First-principles data

formula & space group & system & method & remark & result \\
\hline
adsorbate-free rutile-type SnO$_{2}$(110) & - & top Sn atom (originally bonded to 5 O) carrying 3 OCH3 (the surface has 3 H on its O atoms), lateral cell area of 1.29 nm² & r2SCAN+rVV10 & a state may be metastable; sensitive to the slab's thickness & Bader charge of the Sn atom 2.51 e; total Bader charge of the ligands -1.87 e; outward displacement of the Sn atom 1.79 Å; length of the Sn atom's shortest bond to the surface 2.09 Å; number of the Sn atom's remaining bonds to the surface 3 \\
cubic diamond (C) & - & tin at a substitutional site ($\mathrm{Sn_{C}}$) & DFT (r2SCAN) & this charge state isn't settled & Bader charge of the Sn atom (defect charge +1) 1.80 e \\
GaAl7N8 & Cm & Sn on Al's site, an ordered alloy, on the 4b site with 4 N neighbours at a mean 1.89 Å & DFT (r2SCAN) & this charge state isn't settled & Bader charge of the Sn atom (defect charge +1) 2.06 e; Bader charge of the Sn atom (defect charge -1) 1.08 e \\